Computed values

Q: What does r2SCAN meta-GGA give for one impact of a neutral 50 eV Ar atom on Si(100)-2×1 fully covered by H-Si-Si-H dimers (incident along the normal, aimed at a point 0.1 Å from the middle of the widest gap between the top atoms, on a line that passes 1.91 Å from Si 1.2 Å below the top and 0.15 Å from Si 2.5 Å below the top, slab at 0 K, at the moment of the greatest force on the projectile) (remark: not checked against measurements; one trajectory, not a mean)?
A: The potential energy referenced to the undisturbed surface and a distant projectile is 24.33 eV.

Q: What does HSE06 on r2SCAN geometries give for one impact of a neutral 25 eV Ar atom on a-SiO2 with 2.1 OSi(CH3)3 and 2.1 OH per nm² (incident along the normal, on a line that passes 1.65 Å from H 1.5 Å above the top and 0.92 Å from O 1.2 Å below the top, slab at 0 K, at the moment of the greatest force on the projectile) (remark: not checked against measurements; one trajectory, not a mean; a learned potential made the glass)?
A: The potential energy referenced to the undisturbed surface and a distant projectile is 6.96 eV.

Task: estimate the r2SCAN+rVV10 on r2SCAN geometries result for one impact of a neutral 25 eV Ar atom on β-Si3N4(0001), 6.0 nm⁻² NH2 + 6.0 nm⁻² NH, + 5.3 nm⁻² HCl (incident along the normal, aimed at a point 0.1 Å from the highest Si atom, on a line that passes 1.22 Å from H 4.1 Å above the top and 0.33 Å from H 3.1 Å above the top, slab at 0 K, at the moment of the greatest force on the projectile) (remark: not checked against measurements; one trajectory, not a mean).
Answer: potential energy referenced to the undisturbed surface and a distant projectile 5.88 eV

Q: What does RPBE on r2SCAN geometries give for one impact of a neutral 15 eV Ar atom on bare TiN(100) (incident along the normal, aimed at a point 0.1 Å from the middle of the widest gap between the top atoms, on a line that passes 1.40 Å from N at the top and 1.58 Å from N at the top, slab at 0 K, at the moment of the greatest force on the projectile) (remark: not checked against measurements; one trajectory, not a mean)?
A: The potential energy referenced to the undisturbed surface and a distant projectile is 10.14 eV.